Simulation summary

Formula; Space group; measured; Method; Bulk resistivity at room temperature [μΩ-cm]
In3GeTe4; R-3m, #166; -; DFT (r2SCAN); 85.7
AlHfMgB6; P6mm, #183; -; DFT (r2SCAN); 6.3
Al2Au2Nd; P4/nmm, #129; -; DFT (r2SCAN); 20.8
Au4Pt; I4/m, #87; Au0.8Pt0.2 (alloy, Fm-3m): resistivity = 25 μΩ cm (293 K); DFT (r2SCAN); 2.8